Simulation summary

formula & space group & case & lab value & method & remark & result \\
\hline
ordered Mg$_{0.6}$Zn$_{0.4}$O & C2/m & biaxially strained by +0.75% in the (010) plane & - & r2SCAN meta-GGA & - & volume 10 Å³/atom \\
CrSi$_{2}$ (chromium silicide) & I4/mmm & - & CrSi2 (P6222): formation enthalpy = -19.14 kcal/mol (298 K) & DFT-LDA & - & energy of formation -0.4 eV/atom \\
MgAg$_{2}$SiTe$_{4}$ & I$\bar{4}$2m & biaxially strained by -1% in the (100) plane & - & DFT (PBEsol) & - & lowest optical phonon at the zone centre (negative if imaginary) 26.55 cm⁻¹ \\
Hf$_{2}$TaNbC$_{4}$ (hafnium tantalum niobium carbide) & Cmmm & - & - & WC & doubtful: it includes the strain energy of another functional's geometry & energy of formation -0.9 eV/atom \\
InAl$_{2}$As$_{2}$P & P3m1 & - & - & GW (G₀W₀@HSE06) & - & computed band gap 1.8 eV \\
HfTiP (hafnium titanium phosphide) & P$\bar{6}$2m & - & - & DFT (PBEsol) & - & lowest optical phonon at the zone centre (negative if imaginary) 115.1 cm⁻¹; resistivity from phonons at 300 K (in the basal plane) 85.49 μΩ cm; resistivity from phonons at 300 K (along c) 109.2 μΩ cm; electron-phonon coupling constant λ 0.391; electrons' mean free path at 300 K 3.191 nm \\
HfPtAl intermetallic & P6$_{3}$/mmc & in the unit cell of TiPtAl & - & AM05 & - & density of states within about 0.2 eV of the Fermi level 0.474 states/eV per atom \\
Ru2IrNi2Al5 & P4mm & - & - & PET-OMat-S (machine-learned potential) & - & energy of formation -0.7 eV/atom \\
ScHfZnSn & P4mm & - & - & HSE06 hybrid DFT & doubtful: it includes the strain energy of another functional's geometry & energy of formation -0.3 eV/atom \\
YInSi$_{2}$O$_{7}$ & C2 & - & - & r2SCAN meta-GGA & - & mean electron mass 0.48 m_e \\
LiKPdH2 & I4mm & - & - & r2SCAN meta-GGA & - & density 3.148 g/cm³; mean distance to the nearest neighbour 2.031 Å; lattice constant a 3.519 Å; lattice constant c 13.16 Å; mean distance from the Li site to its 5 nearest neighbours 2.606 Å \\
Ag$_{2}$CdGeTe$_{4}$ & I$\bar{4}$2m & - & - & rev-vdW-DF2 & - & energy of formation -0.1 eV/atom \\